Simulation summary

The (11-20) surface of Cs2PdC2 in P-3m1 (11.5 Å film) was studied in HSE06@PBE, where its electron affinity (EA) equals 1.06 eV.
The (010) surface of M'-YTaO4 in P2/c (16.6 Å film) was studied in PBE, where its electron affinity (EA) equals 3.37 eV.
A nanosheet of WMoSeTe3 in No. 12 (2-layer-thick film) was studied in PBEsol, where its electron affinity (EA) equals 3.72 eV.
The P_Te defect in a sheet of ordered InTe0.5Se0.5 (doped with 25% phosphorus) was studied in PBE+D4 (remark: doubtful), where its electron affinity (EA) equals 5.28 eV.
Within r2SCAN, a (110) slab of CaTe (around 9 angstroms thick, outermost calcium swapped out for cadmium) is found to have an electron affinity (EA) of 5.17 eV.
YPaO4(110) in No. 141 (film thickness 7.5 Å) was studied in SCAN, where its electron affinity (EA) equals 1.84 eV.
Within PBE+D3, a (001) slab of chlorargyrite (AgCl) (film thickness 11.2 Å) is found to have an electron affinity (EA) of 4.50 eV. In the lab, AgCl (Fm-3m) shows an electron affinity of 3 eV.
Within PBEsol, fergusonite YNbO4(010) (film thickness 10.9 Å) is found to have an electron affinity (EA) of 3.69 eV.
Within PBEsol, CdHgSeTe(11-20) in No. 156 (film thickness 6.6 Å) is found to have an electron affinity (EA) of 3.77 eV.
Within HSE06@PBE, a nanosheet of BiSbTe3 is found to have an electron affinity (EA) of 4.05 eV.
Within HSE06@PBE, InGaPAs(010) in No. 8 (film thickness 8.1 Å) is found to have an electron affinity (EA) of 3.73 eV.
A nanosheet of GaSe in No. 187 (4-layer-thick film) was studied in HSE06@PBE, where its electron affinity (EA) equals 3.77 eV. When GaSe (phase not stated) is measured, the electron affinity is 3.35 eV.
Within HSE06, the (110) surface of zinc-blende BP in F-43m (6.4 Å film) is found to have an electron affinity (EA) of 4.82 eV.
The (11-20) surface of GaAlP2 in R3m (11.7 Å film) was studied in LAK, where its electron affinity (EA) equals 4.12 eV.
CuPt-ordered In0.5Ga0.5Sb(11-20) in No. 160 (film thickness 9.1 Å) was studied in PBE, where its electron affinity (EA) equals 3.95 eV.
A (11-20) slab of ordered GaP0.5Sb0.5 (around 8 angstroms thick, outermost antimony swapped out for bismuth) was studied in PBE, where its electron affinity (EA) equals 3.66 eV.
Within revPBE+D3(BJ), a nanosheet of Zn2PBr (remark: doubtful) is found to have an electron affinity (EA) of 3.75 eV.
KInTe2(101) in No. 140 (film thickness 5.7 Å) was studied in HSE06@PBE, where its electron affinity (EA) equals 2.43 eV.
Within PBE, a nanosheet of HfO2 is found to have an electron affinity (EA) of 3.06 eV.
A neutral H vacancy (site 2 of 2) in a sheet of CaH4CdO4 (20-atom cell) was studied in PBE+D3(BJ) (remark: doubtful), where its electron affinity (EA) equals 3.98 eV.
Within BLYP+D3(BJ), ilmenite-type MgSnO3(0001) (film thickness 9.5 Å) is found to have an electron affinity (EA) of 2.92 eV.
Within LDA, a nanosheet of TaReS4 in No. 6 (1 ML) is found to have an electron affinity (EA) of 4.36 eV.
Cd2HgS2Se(010) in No. 8 (film thickness 6.2 Å) was studied in LDA, where its electron affinity (EA) equals 4.55 eV.
Within HSE06@PBE, a nanosheet of As2Se3 in No. 12 (2-layer-thick film) is found to have an electron affinity (EA) of 4.21 eV.